Computed values

gaseous Al(CH3CH(CH3)O)I2 (10 Pa in 100 Pa of N2) was studied in unimolecular rate theory on ωB97M-V//PBE0-D3(BJ) (remark: this method missed its lab check on main-group rates), where its lg(k/s⁻¹) at 100 °C, total for one-step unimolecular decomposition equals -6.1, its lg(k/s⁻¹) at 200 °C, total for one-step unimolecular decomposition equals -0.9, its lg(k/s⁻¹) at 300 °C, total for one-step unimolecular decomposition equals 1.8, its lg(k/s⁻¹) at 400 °C, total for one-step unimolecular decomposition equals 3.4 and its temperature where the summed rate of all one-step unimolecular decomposition channels equals 0.01 s⁻¹ equals 175 °C.
Within unimolecular rate theory on r2SCAN-D4//PBE0-D3(BJ), gaseous OCHNCO (10 Pa in 100 Pa of N2) (remark: the same calculation in ωB97M-V missed its lab check on main-group rates; faster routes may be missing) is found to have a lg(k/s⁻¹) at 100 °C, total for one-step unimolecular decomposition of -17.0, a lg(k/s⁻¹) at 200 °C, total for one-step unimolecular decomposition of -10.5, a lg(k/s⁻¹) at 300 °C, total for one-step unimolecular decomposition of -6.4, a lg(k/s⁻¹) at 400 °C, total for one-step unimolecular decomposition of -3.6 and a temperature where the summed rate of all one-step unimolecular decomposition channels equals 0.01 s⁻¹ of 475 °C.
gaseous SiH3CH3 (10 Pa in 100 Pa of N2) was studied in unimolecular rate theory on ωB97M(2)//PBE0-D3(BJ) (remark: the same calculation in ωB97M-V missed its lab check on main-group rates), where its lg(k/s⁻¹) at 100 °C, total for one-step unimolecular decomposition equals -23.0, its lg(k/s⁻¹) at 200 °C, total for one-step unimolecular decomposition equals -15.1, its lg(k/s⁻¹) at 300 °C, total for one-step unimolecular decomposition equals -10.0, its lg(k/s⁻¹) at 400 °C, total for one-step unimolecular decomposition equals -6.4 and its temperature where the summed rate of all one-step unimolecular decomposition channels equals 0.01 s⁻¹ equals 585 °C.
gaseous Zr(CH3)2Cp2 (10 Pa in 100 Pa of N2) was studied in unimolecular rate theory on ωB97M-V//PBE0-D3(BJ) (remark: this method missed its lab check on main-group rates; faster routes may be missing), where its lg(k/s⁻¹) at 100 °C, total for one-step unimolecular decomposition equals -12.0, its lg(k/s⁻¹) at 200 °C, total for one-step unimolecular decomposition equals -6.9, its lg(k/s⁻¹) at 300 °C, total for one-step unimolecular decomposition equals -3.5, its lg(k/s⁻¹) at 400 °C, total for one-step unimolecular decomposition equals -1.0 and its temperature where the summed rate of all one-step unimolecular decomposition channels equals 0.01 s⁻¹ equals 355 °C.
gaseous Al(C2H5)I2 (10 Pa in 100 Pa of N2) was studied in unimolecular rate theory on ωB97M(2)//PBE0-D3(BJ) (remark: the same calculation in ωB97M-V missed its lab check on main-group rates), where its lg(k/s⁻¹) at 100 °C, total for one-step unimolecular decomposition equals -9.2, its lg(k/s⁻¹) at 200 °C, total for one-step unimolecular decomposition equals -4.6, its lg(k/s⁻¹) at 300 °C, total for one-step unimolecular decomposition equals -1.5, its lg(k/s⁻¹) at 400 °C, total for one-step unimolecular decomposition equals 0.6 and its temperature where the summed rate of all one-step unimolecular decomposition channels equals 0.01 s⁻¹ equals 280 °C.
Within unimolecular rate theory on ωB97M(2)//PBE0-D3(BJ), gaseous Zn(C2H5)(acac) (10 Pa in 100 Pa of N2, acac: acetylacetonate) (remark: the same calculation in ωB97M-V missed its lab check on main-group rates) is found to have a lg(k/s⁻¹) at 100 °C, total for one-step unimolecular decomposition of -15.9, a lg(k/s⁻¹) at 200 °C, total for one-step unimolecular decomposition of -9.9, a lg(k/s⁻¹) at 300 °C, total for one-step unimolecular decomposition of -5.9, a lg(k/s⁻¹) at 400 °C, total for one-step unimolecular decomposition of -2.7 and a temperature where the summed rate of all one-step unimolecular decomposition channels equals 0.01 s⁻¹ of 420 °C.
Within unimolecular rate theory on r2SCAN-D4//PBE0-D3(BJ), gaseous Al(N(CH3)2)F2 (10 Pa in 100 Pa of N2) (remark: the same calculation in ωB97M-V missed its lab check on main-group rates) is found to have a lg(k/s⁻¹) at 100 °C, total for one-step unimolecular decomposition of -7.5, a lg(k/s⁻¹) at 200 °C, total for one-step unimolecular decomposition of -3.0, a lg(k/s⁻¹) at 300 °C, total for one-step unimolecular decomposition of -0.2, a lg(k/s⁻¹) at 400 °C, total for one-step unimolecular decomposition of 1.8 and a temperature where the summed rate of all one-step unimolecular decomposition channels equals 0.01 s⁻¹ of 230 °C.
Within unimolecular rate theory on r2SCAN-D4//PBE0-D3(BJ), gaseous Ta(CH3O)5 (10 Pa in 100 Pa of N2) (remark: the same calculation in ωB97M-V missed its lab check on main-group rates; faster routes may be missing) is found to have a lg(k/s⁻¹) at 100 °C, total for one-step unimolecular decomposition of -15.3, a lg(k/s⁻¹) at 200 °C, total for one-step unimolecular decomposition of -7.9, a lg(k/s⁻¹) at 300 °C, total for one-step unimolecular decomposition of -4.2, a lg(k/s⁻¹) at 400 °C, total for one-step unimolecular decomposition of -1.7 and a temperature where the summed rate of all one-step unimolecular decomposition channels equals 0.01 s⁻¹ of 385 °C.
gaseous CH3C(NH)NH2 (10 Pa in 100 Pa of N2) was studied in unimolecular rate theory on PBE0-D3(BJ) (remark: the same calculation in ωB97M-V missed its lab check on main-group rates; faster routes may be missing), where its lg(k/s⁻¹) at 100 °C, total for one-step unimolecular decomposition equals -24.2, its lg(k/s⁻¹) at 200 °C, total for one-step unimolecular decomposition equals -16.4, its lg(k/s⁻¹) at 300 °C, total for one-step unimolecular decomposition equals -11.2, its lg(k/s⁻¹) at 400 °C, total for one-step unimolecular decomposition equals -7.6 and its temperature where the summed rate of all one-step unimolecular decomposition channels equals 0.01 s⁻¹ equals 640 °C.
gaseous Al(CH3O)I2 (10 Pa in 100 Pa of N2) was studied in unimolecular rate theory on r2SCAN-D4//PBE0-D3(BJ) (remark: the same calculation in ωB97M-V missed its lab check on main-group rates), where its lg(k/s⁻¹) at 100 °C, total for one-step unimolecular decomposition equals -13.7, its lg(k/s⁻¹) at 200 °C, total for one-step unimolecular decomposition equals -7.4, its lg(k/s⁻¹) at 300 °C, total for one-step unimolecular decomposition equals -3.7, its lg(k/s⁻¹) at 400 °C, total for one-step unimolecular decomposition equals -1.2 and its temperature where the summed rate of all one-step unimolecular decomposition channels equals 0.01 s⁻¹ equals 365 °C.
Within unimolecular rate theory on ωB97M-V//PBE0-D3(BJ), gaseous BH2Br (10 Pa in 100 Pa of N2) (remark: this method missed its lab check on main-group rates) is found to have a lg(k/s⁻¹) at 100 °C, total for one-step unimolecular decomposition of -41.2, a lg(k/s⁻¹) at 200 °C, total for one-step unimolecular decomposition of -30.1, a lg(k/s⁻¹) at 300 °C, total for one-step unimolecular decomposition of -22.9 and a lg(k/s⁻¹) at 400 °C, total for one-step unimolecular decomposition of -17.8.
Within unimolecular rate theory on ωB97M(2)//PBE0-D3(BJ), gaseous SiF(CH3)3 (10 Pa in 100 Pa of N2) (remark: the same calculation in ωB97M-V missed its lab check on main-group rates; faster routes may be missing) is found to have a lg(k/s⁻¹) at 100 °C, total for one-step unimolecular decomposition of -34.4, a lg(k/s⁻¹) at 200 °C, total for one-step unimolecular decomposition of -24.2, a lg(k/s⁻¹) at 300 °C, total for one-step unimolecular decomposition of -17.4, a lg(k/s⁻¹) at 400 °C, total for one-step unimolecular decomposition of -12.3 and a temperature where the summed rate of all one-step unimolecular decomposition channels equals 0.01 s⁻¹ of 740 °C.
Within unimolecular rate theory on PBE0-D3(BJ), gaseous Al(C2H5)2(CH3) (10 Pa in 100 Pa of N2) (remark: the same calculation in ωB97M-V missed its lab check on main-group rates) is found to have a lg(k/s⁻¹) at 100 °C, total for one-step unimolecular decomposition of -5.0, a lg(k/s⁻¹) at 200 °C, total for one-step unimolecular decomposition of -1.2, a lg(k/s⁻¹) at 300 °C, total for one-step unimolecular decomposition of 1.2, a lg(k/s⁻¹) at 400 °C, total for one-step unimolecular decomposition of 3.0 and a temperature where the summed rate of all one-step unimolecular decomposition channels equals 0.01 s⁻¹ of 175 °C.
Within unimolecular rate theory on ωB97M(2)//PBE0-D3(BJ), gaseous SiH3Cl (10 Pa in 100 Pa of N2) (remark: the same calculation in ωB97M-V missed its lab check on main-group rates) is found to have a lg(k/s⁻¹) at 100 °C, total for one-step unimolecular decomposition of -25.2, a lg(k/s⁻¹) at 200 °C, total for one-step unimolecular decomposition of -17.2, a lg(k/s⁻¹) at 300 °C, total for one-step unimolecular decomposition of -12.1, a lg(k/s⁻¹) at 400 °C, total for one-step unimolecular decomposition of -8.5 and a temperature where the summed rate of all one-step unimolecular decomposition channels equals 0.01 s⁻¹ of 725 °C.
gaseous Ni(dmap)2 (10 Pa in 100 Pa of N2, dmap: 1-dimethylamino-2-propoxide) was studied in unimolecular rate theory on r2SCAN-D4//PBE0-D3(BJ) (remark: the same calculation in ωB97M-V missed its lab check on main-group rates; faster routes may be missing; the fastest channel needs a change of spin, so may be far slower; a ground state's spin is unsure), where its lg(k/s⁻¹) at 100 °C, total for one-step unimolecular decomposition equals -10.4, its lg(k/s⁻¹) at 200 °C, total for one-step unimolecular decomposition equals -3.3, its lg(k/s⁻¹) at 300 °C, total for one-step unimolecular decomposition equals 0.2, its lg(k/s⁻¹) at 400 °C, total for one-step unimolecular decomposition equals 2.5 and its temperature where the summed rate of all one-step unimolecular decomposition channels equals 0.01 s⁻¹ equals 230 °C.
Within unimolecular rate theory on CCSD(T)//PBE0-D3(BJ), gaseous Al(CH3CH(CH2)CH3)2(MeCp) (10 Pa in 100 Pa of N2) (remark: the same calculation in ωB97M-V missed its lab check on main-group rates) is found to have a lg(k/s⁻¹) at 100 °C, total for one-step unimolecular decomposition of -7.3, a lg(k/s⁻¹) at 200 °C, total for one-step unimolecular decomposition of -3.0, a lg(k/s⁻¹) at 300 °C, total for one-step unimolecular decomposition of -0.2, a lg(k/s⁻¹) at 400 °C, total for one-step unimolecular decomposition of 1.8 and a temperature where the summed rate of all one-step unimolecular decomposition channels equals 0.01 s⁻¹ of 230 °C.